DFT results

AlB2-type ZrB2 in P6/mmm, -1.6% uniaxial strain along [1-100] / DFT-HSE06 / calculated bandgap energy 0.00 eV
AgCuIn2 in I4/mmm / DFT-HSE06 / calculated bandgap energy 0.00 eV
ordered GaP₀.₂As₀.₄Sb₀.₄ in R3m, No. 160 / HISS / calculated bandgap energy 0.51 eV
O₃PdTe in P2₁/m, No. 11 / DFT-HSE06 / calculated bandgap energy 2.05 eV